Calculated properties

crystal; system; theory; remark; result
Al2O3/4H-SiC(0001) interface; "C dangling bond (backed by three Si) (charge -1; 0.9 Å into the 4H-SiC from the interface at the C face (000-1) of 4H-SiC; nearest its centre are C at 0.0 Å, Si at 1.8 Å and Si at 1.8 Å) in a stack"; PBEsol on HSE06 geometries; "atoms' shifts narrowly missed their lab check; one small model of the interface"; "defect-induced initial-state C 1s CLS of a single atom at 3.0 Å from the centre of the defect -0.53 eV; average initial-state O 1s BE shift due to the defect for the 2 atoms in the lower-valued of 2 groups 3.1 Å from its center -0.70 eV; defect-induced O 1s BE shift without final-state effects (one atom 3.1 Å from the defect center, higher signed value of the 2 site types there) -0.17 eV; initial-state C 1s binding-energy shift caused by the defect (mean over 2 atoms 3.1 Å from the defect's centre, the 3rd highest in value of 3 sorts there) -0.45 eV; initial-state C 1s binding-energy shift caused by the defect (mean over 3 atoms 3.1 Å from the defect's centre, the 2nd highest in value of 3 sorts there) -0.35 eV; initial-state C 1s binding-energy shift caused by the defect (mean over 2 atoms 3.1 Å from the defect's centre, the highest in value of 3 sorts there) -0.28 eV"
SiO2 on the polar faces of 4H-SiC (model 4); "C dangling bond (backed by three Si) (charge 0; spin moment 1 μB; 1.0 Å into the 4H-SiC from the interface at the C face (000-1) of 4H-SiC; nearest its centre are C at 0.0 Å, Si at 1.8 Å and Si at 1.8 Å) in a stack"; PBEsol on HSE06 geometries; "atoms' shifts narrowly missed their lab check; one small model of the interface"; "defect-induced initial-state C 1s CLS of a single atom at 0.0 Å from the centre of the defect 0.44 eV; average initial-state Si 2p BE shift due to the defect for the 2 atoms in the lower-valued of 2 groups 1.8 Å from its center -0.07 eV; defect-induced Si 2p BE shift without final-state effects (one atom 1.8 Å from the defect center, higher signed value of the 2 site types there) 0.00 eV; mean initial-state C 1s core-electron binding energy shift (ΔCEBE) induced by the defect on 2 atoms lying 2.9 Å from its centre 0.08 eV; defect-induced initial-state Si 2p CLS of a single atom at 2.9 Å from the centre of the defect 0.03 eV; mean initial-state C 1s core-electron binding energy shift (ΔCEBE) induced by the defect on 2 atoms lying 3.0 Å from its centre -0.03 eV"